DFT results

CH2C(C)NCHC adsorbed on the Ni(111) surface; RPBE//rev-vdW-DF2 (remark: the same calculation in rev-vdW-DF2 missed its lab check); formation energy w.r.t. CH4(g) + NH3(g) + H2(g): 9.06 eV
gadolinium-doped Hf0.5Zr0.5O2 in the polar Pca2_1 phase, Gd on 6.25% of cation sites with compensating V_O on 1.56% of O sites, (001)-oriented film at +1% biaxial strain, single Hf15Zr15Gd2O63 special quasirandom structure; r2SCAN+rVV10; ECN(O): 3.3; mean bond distance of O to its bonded neighbours: 2.148 angstrom
Ir(111)-(2×2) with 0.25 ML of O in fcc sites, reacted SiH2Cl2 (split into ClHSi (on Ir and O), OH (with O from the slab, with no bond to the surface) and Cl (on Ir)), coverage = 0.98/nm2; r2SCAN on r2SCAN+rVV10 geometries (remark: other products may be lower); work function after adsorption: 5.77 eV
Ga-doped Si (Fd-3m, 2.3×10²⁰ cm⁻³, 0.463 at.% substitutional Ga), without spin-orbit coupling, periodic arrangement of neutral dopant atoms, undoped bulk r2SCAN cell dimensions; DFT (r2SCAN) (remark: not checked against measurements); E_VBM − EF of the pure host at equal hole concentration with a homogeneous compensating background charge: 0.118 eV
the second transition state in the aqueous cleavage of the Ge-O bond of Ge(OH)F2-OGe(OH)3 (a cluster model of GeO2) by HF2⁻, 3 further explicit waters, etchant at 1 mol/L, associative path; at this point: Ge-F forms and H transfer; ωB97M-V/SMD//B3LYP-D4; Wiberg index of the scissile Ge–O bond to the leaving group: 0.70; net atomic charge of the germanium centre from intrinsic atomic orbitals: 1.82 e; IAO atomic charge on the departing O atom: -0.94 e; Wiberg index of the developing Ge···F bond: 0.11
pristine molybdenum (110) substrate, surface Mo atom (bonded to 10 Mo, and to Cl of the adsorbate; level with the adsorbate-free surface's top heavy atom; one of 9 alike) beside reacted SnCl4 (split into Sn (on Mo) and 4 × Cl (on Mo)), coverage = 0.89/nm2; RPBE ΔSCF on r2SCAN+rVV10 geometries (remark: its lab check passed, but had no case like this; other products may be lower); Mo 3d5/2 XPS peak position on a Fermi-referenced binding-energy scale calibrated with one measured line: 227.71 eV; EB(Mo 3d5/2) − EB(substrate Mo 3d5/2): -0.18 eV
a Si dangling bond (backed by two Si and one O) near the interface of HfO2 on Si(001), 0.6 Å into the Si from interface 2, the lower (001) face of Si against HfO2, total charge +1, reaction: Si-H + H on an anion → bare Si + H2; hybrid DFT (HSE06) (remark: one path at one site in one model; this method missed its lab check); energy of the transition state with respect to a lone neutral dangling bond, a free H2 molecule and a hole at the Si VBM: -0.25 eV; relative energy of the final state (zero = isolated neutral dangling bond + H2 gas + hole at EV of Si): -0.32 eV
a-InGaZnO (In:Ga:Zn = 4:1:1), O atom (of a hydroxyl; neighbours In at 2.07 Å (which has 6 O), In at 2.21 Å (4 O), In at 2.54 Å (7 O); H at 0.973 Å; 0.97 Å from the defect) at interstitial H (charge -1; as a hydroxyl; nearest metals In at 2.4 Å, In at 2.5 Å, In at 2.8 Å, In at 2.9 Å and In at 2.9 Å); HSE06 ΔSCF on r2SCAN geometries (remark: a learned potential made the glass; it may ionize in a larger cell; metals trap two of the electrons, and in HSE06 such forms are almost never as stable as charge +1; includes a lasting rearrangement of the glass; without the cell's charged background, about 0.2 eV higher per unit of positive charge); oxygen 1s core-level binding energy minus its mean value in the film without defects: 1.59 eV
NH2 on trimethylsilylated α-cristobalite SiO2(101) (2.4 OSiMe3 and 2.4 OH per nm²), undissociated, 0.61 molecules/nm²; r2SCAN+rVV10 (remark: not checked against measurements; one of several forms of this termination; at best metastable, as a reacted form is lower in r2SCAN+rVV10); Ead (negative values indicate attraction to the surface): -0.64 eV
N_O in amorphous In-Ga-Zn-O (In:Ga:Zn = 1:1:4), charge 0, with N bonded to Zn at 1.99 Å, Zn at 2.01 Å, Zn at 2.03 Å, Zn at 2.08 Å; DFT (r2SCAN) (remark: a learned potential made the glass); Bader effective charge of that N: -1.23 e
moly disilicide (MoSi2) (I4/mmm, No. 139), randomly distributed Mo_Si substitutional defects, concentration 18% on the silicon sublattice, 12.2 per 100 sites overall; DFT (PBEsol) (remark: a cell changed shape, which a film might not allow); rms displacement u_rms of atoms from their lattice sites: 0.18 angstrom; largest principal strain against the perfect crystal at equal volume (in any cell, uncertain by up to 2 points): 3.3 %
amorphous In-Ga mixed oxide with a molar In-to-Ga ratio of 1:1, O atom (bonded to 2 In and 2 Ga; 2.98 Å from the defect) at an O vacancy holding one H (charge +1; as H on metal; the missing O was bonded to 3 In and 1 Ga; nearest metals Ga at 1.8 Å, In at 2.3 Å, In at 2.4 Å, Ga at 3.2 Å and In at 3.3 Å); DFT (r2SCAN) (remark: such values missed their lab check; a learned potential made the glass); C_Q(¹⁷O): -1.80 MHz; EFG asymmetry parameter η: 0.24
isolated system of one neutral argon atom and one neutral rhenium atom, lowest-energy electronic solution found; scalar-relativistic r2SCAN; HOMO eigenvalue at an interatomic distance of 1.3 Å: -4.73 eV; HOMO eigenvalue at an interatomic distance of 1.4 Å: -4.31 eV; HOMO eigenvalue at an interatomic distance of 1.5 Å: -3.90 eV; HOMO eigenvalue at an interatomic distance of 1.6 Å: -3.61 eV; HOMO eigenvalue at an interatomic distance of 1.8 Å: -3.27 eV; HOMO eigenvalue at an interatomic distance of 2 Å: -4.07 eV
Si-substituted RhAl(110) (one Al replaced in the terminating Al/Rh plane); r2SCAN+rVV10 on rescaled rev-vdW-DF2 geometries (remark: the same calculation in rev-vdW-DF2 missed its lab check on pure metals); E_f(Si_Al) with respect to solid Si and Al: 0.28 eV; E_segr from a like site at 4.3 Å depth to this site (negative if exothermic): -0.53 eV
bare Ru(0001), Cl atom (in Cl2Mo; bonded to Mo, and to Ru of the surface; one of 2 alike) of the adsorbed product of the step MoCl3* → MoCl2* + Cl* (earlier: MoCl5 dissociates at its bond to Cl, then the fragment gives Cl to the face), coverage 0.99 per nm²; r2SCAN ΔSCF on r2SCAN+rVV10 geometries (remark: not checked against measurements; the product may have lower forms); Cl 2p3/2 binding energy shift relative to Cl bonded to H in gas-phase HCl (work function of the adsorbate-free surface added): -3.64 eV; Cl 2p3/2 CLS in the initial-state approximation, relative to Cl bonded to H in gas-phase HCl, after addition of the adsorbate-free slab's work function: 0.57 eV; final-state term of ΔBE(Cl 2p3/2) vs. Cl bonded to H in gas-phase HCl, after adding the work function Φ of the adsorbate-free surface: -4.21 eV
amorphous Ta2O5 with 4.7 OH per nm², reaction [C2H3O2]H* + HfCl4 → [C2H3O2]HfCl3* + HCl at a full inhibitor layer of acetic acid (bound by AcOH + OH* → C2H3O2* + H2O; 3.9 per nm²), 1.27 nm² cell, gas at 10 Pa; transition-state theory on optB88-vdW//r2SCAN+rVV10 (remark: not checked against measurements; one patch of a glass that a learned potential made; the slab has a lower form; with estimated vibrations); Arrhenius activation energy for product desorption into the gas phase at 250 °C: 0.29 eV; log10 of the desorption rate constant of the gaseous product in s⁻¹ at 250 °C: 12.2
gas-phase dissociation GaCl2(OPh) → GaCl(OPh) + Cl; ωB97M-V//ωB97X-D3(BJ) (remark: not checked against measurements); D_0: 4.15 eV
conversion of CH3C(O)OOH and SiH(SiH3)3 to CH3COOH and SiH(SiH3)2(OSiH3) in an aqueous medium, undissociated solutes at 1 mol L⁻¹ in pure water, no explicit solvent molecules; LC-ωPBE-D3(BJ)/SMD//B3LYP-D4 (remark: checked against only a few measurements); Gibbs free energy of reaction at 25 °C: -471.6 kJ/mol
amorphous SiO2 (OH/Si = 1/6, modeled as Si36O75H6), one CH4 molecule, at the critical doorway of a single cell, a ring made of 10 Si and 10 O, centred 0.72 Å from the nearest atom in the unperturbed glass structure, closest approach (H–H) of 1.77 Å; rev-vdW-DF2 on r2SCAN+rVV10 geometries (remark: not checked against measurements; the glass is a bond-switching model); Ea for permeation (highest transition state on the easiest route through the glass vs. the free gas): 2.15 eV; energy barrier for diffusion along the easiest path through the glass (highest point minus lowest-energy site): 2.45 eV
H3O⁺-assisted Si–O bond cleavage by HF in the low-k organosilicate cluster model Si(CH3)2(OH)-OSi(OH)3 in aqueous solution, 3 more waters included explicitly, 1 mol dm⁻³ etchant with its components already associated, proceeds directly with no adduct; ωB97M-V/SMD//B3LYP-D4 (remark: this method missed its lab check); Gibbs free energy of association of the separated reactants into the reactant complex at 25 °C: 15.2 kJ/mol; free energy of activation for Si–F bond formation with Si–O bond cleavage and 3 hydrogen transfers at 25 °C, measured from the isolated reactants: 77.2 kJ/mol; Gibbs energy ΔG of the post-reactive complex relative to the reactants at infinite separation (25 °C): 5.8 kJ/mol
the second transition state in the aqueous cleavage of the Ge-Ge bond of GeH(GeH3)(OH)-GeH3 (a cluster model of germanium) by HF2⁻, 3 further explicit waters, etchant at 1 mol/L, direct path with no adduct; at this point: 2 H transfers; ωB97M-V/SMD//B3LYP-D4; net atomic charge of the germanium centre from intrinsic atomic orbitals: 1.08 e; IAO atomic charge on the departing Ge atom: -0.14 e
gas-phase reaction Al(CH3CH(CH3)O)(CH3)2 + cyclo[OSiH2OSiH2OSiH2] → Al(OSiH2OSiH2OSiH2OCH(CH3)2)(CH3)2, second reactant: a molecular model of a siloxane ring of three Si; surface modeled: silica; transition-state theory with Eckart tunneling on ωB97M-V//ωB97X-D3(BJ) (remark: not checked against measurements; overstated, as the saddle lies below the reactants); log10(k∞/k_coll) at 100 °C: 0.0; log10(k∞/k_coll) at 200 °C: 0.0; log10(k∞/k_coll) at 300 °C: -0.3; log10(k∞/k_coll) at 400 °C: -1.1
a-InGaZnO (In:Ga:Zn = 2:2:1), O atom (bonded to 3 In and 1 Ga; 3.63 Å from the defect) at interstitial H (charge -1; as a hydroxyl; nearest metals In at 2.6 Å, In at 2.6 Å, In at 2.8 Å, Zn at 3.1 Å and In at 3.2 Å); DFT (r2SCAN) (remark: such values missed their lab check; a learned potential made the glass; metals trap two of the electrons, and in HSE06 such forms are almost never as stable as charge +1; includes a lasting rearrangement of the glass); C_Q(¹⁷O): 3.78 MHz; EFG asymmetry parameter η: 0.33
Cl on O's site in amorphous In-Zn oxide (In:Zn = 5:1), at an O site originally bonded to In at 2.10 Å, In at 2.11 Å, In at 2.15 Å; HSE06 (relaxed in HSE06) (remark: a learned potential made the glass; not checked against measurements; one site in one model; may include the glass's own relaxation; includes a lasting rearrangement of the glass); (+1/-1) level's depth below the conduction band minimum: -1.57 eV